Computed values

## NbGe2 [P3212, No. 153], substitutional Zn impurity at the Ge site (ZnGe), 1 in 18
HSE06 results
energy of substitution: 0.29 eV

## rock-salt CdS, substitutional Gd impurity at the Cd site (GdCd), 1 in 16
HSE06 results
remark: doubtful: it includes the strain energy of another functional's geometry
energy of substitution: -3.59 eV

## CoNi2Cu [I4/mmm, No. 139], (100) surface, 5.2 Å film
PBEsol results
surface formation energy: 2.51 J/m2

## RbNaO [P4/nmm, No. 129], neutral Rb vacancy (VRb), 24-atom cell, from the pure elements
mBEEF results
remark: doubtful: it includes the strain energy of another functional's geometry
E_form: 1.51 eV

## SrZrPI [R3m, No. 160], (11-20) surface, 6.0 Å film
rMS-RPBEl results
E_vac − EF: 2.17 eV

## Cd2Sn2AsSb3 [C2, No. 5], substitutional Bi impurity at the Cd site (BiCd), 1 in 8
SCAN results
remark: doubtful: it includes the strain energy of another functional's geometry
energy of substitution: 1.36 eV

## Fe3Co5 [I4/mmm]
PBEsol results
ρ: 8.934 g/cc
mean nearest-neighbor separation: 2.470 Å
lattice constant a: 4.980 Å
unit-cell edge length c: 6.927 Å
mean separation ⟨d⟩ between iron and its 12 closest neighbors: 2.477 Å
mean separation ⟨d⟩ between cobalt and its 12 closest neighbors: 2.477 Å

## Mg3YZn3 [P63/m, No. 176], (0001) surface, 9.1 Å film
r2SCAN+D3(BJ)-ATM results
surface formation energy: 1.07 J/m2

## TaRuCu [I4mm, No. 107], substitutional Pt impurity at the Ru site (PtRu), 1 in 9
MACE-MPA-0 (machine-learned potential) results
energy of substitution: -0.75 eV

## Na3Sr3AsSb2 [P-62m, No. 189]
PBEsol results
mh* (harmonic average over directions): 0.215 mₑ

## RhSn2 [I4/mcm, No. 140], substitutional Ni impurity at the Sn site (NiSn), 1 in 16
SevenNet-l3i5 (machine-learned potential) results
energy of substitution: 0.65 eV

## Mg2MnI6 [P-31m, No. 162], two-dimensional crystal, 2 layers
r2SCAN results
electron affinity: 3.44 eV

## KCuS [Pnma, No. 62], substitutional Pb impurity at the Cu site (PbCu), 1 in 8
PBEsol results
remark: doubtful
energy of substitution: 1.08 eV

## Sc2Ag3 [I4/mmm, No. 139], neutral Sc vacancy (VSc), 25-atom cell, Sc-rich
PET-OMAD-S (machine-learned potential) results
E_form: 2.25 eV

## AuAsTe [C2/m, No. 12], (001) surface, 6.6 Å film
r2SCAN results
E_vac − E_VBM: 4.80 eV

## Ir4Ni4Pd [I4/mmm, No. 139]
PBEsol results
D(E) averaged from about 0.4 eV below to about 0.4 eV above EF: 1.476 states/eV per atom
spin polarization ratio near the Fermi energy: -6.76 %
largest atomic spin magnetic moment: 0.338 μ_B
excess enthalpy over a mechanical mixture of I4/mmm Ir4Ni5 and I4/mmm Ir4Pd5: 40.18 meV/atom

## La5GaSe4 [I4/m, No. 87], (100) surface, 9.6 Å film
r2SCAN+D4 results
D(E) averaged from about 0.2 eV below to about 0.2 eV above EF: 0.531 states/eV per atom

## BaCaZn [P4/nmm], (110) surface, 10.9 Å film
HSE06 results
remark: doubtful: it includes the strain energy of another functional's geometry
surface formation energy: 0.41 J/m2

## beta-RbCrCl3, (110) surface, 12.0 Å film
HSE06 results
remark: not the ground state
magnetic moment per atom: 0.80 μB/atom

## Hg4ZnSe2Te3 [Imm2, No. 44], neutral Se self-interstitial (Se_i), 30-atom cell, from the pure elements
MS0 results
remark: doubtful: it includes the strain energy of another functional's geometry
E_form: 0.96 eV

## Sc6Te3SeS2 [C2/m], (010) surface, 5.8 Å film
HSE06 results
remark: doubtful: it includes the strain energy of another functional's geometry
surface formation energy: 0.92 J/m2

## InAlTe3 [R3m], Sn substituting for Al, 1 in 7
MACE-MPA-0 (machine-learned potential) results
remark: doubtful: it includes the strain energy of another functional's geometry
energy of substitution: 0.06 eV

## Fe2Pd3Ni, (100) thin film, about 12 Å thick ({112} on the underlying tetragonal axes), with Mn for the outermost Fe
PBEsol results
mean nearest-neighbor separation: 2.565 Å
out-of-plane distance between the outermost atoms: 10.50 Å
substituent–host NN distance in the slab: 2.534 Å

## Mo2STe3 [P-6m2], neutral S-on-Mo antisite (site 2 of 3), 36-atom cell
vdW-DF2 results
remark: doubtful
total magnetic moment per cell: 0.016 μ_B

## Sc2Mo2C3 [C2/m]
r2SCAN results
closest atom–atom distance: 2.041 Å

## Cs2MgCl4 [I4/mmm, No. 139], (100) surface, 10.1 Å film
TPSS results
remark: doubtful: it includes the strain energy of another functional's geometry
surface formation energy: 0.14 J/m2

## La5Sn3Cl [P63/mcm, No. 193], neutral N interstitial defect (N_i), 36-atom cell, from the pure elements
r2SCAN results
E_form: -1.24 eV

## V2Fe [P-3m1, No. 164], (10-10) surface, 14.0 Å film
HISS results
D(E) averaged from about 0.2 eV below to about 0.2 eV above EF: 0.280 states/eV per atom

## YAlSn2 [P4/mmm], neutral Sn vacancy, 32-atom cell, from the pure elements
MACE-MPA-0 (machine-learned potential) results
E_form: 0.62 eV

## HMnCl3 [P-1], sheet, 1 layer
r2SCAN results
remark: not the ground state; doubtful: it includes the strain energy of another functional's geometry
formation energy: -1.19 eV per atom

## Hf2Ge [I4/mcm], Be substituting for Ge, 12.5% Be
WC results
D(E) averaged from about 0.4 eV below to about 0.4 eV above EF: 0.620 states/eV per atom

## WMo [P4/nmm], neutral H interstitial, 32-atom cell, W-rich
PBEsol results
E_form: 0.57 eV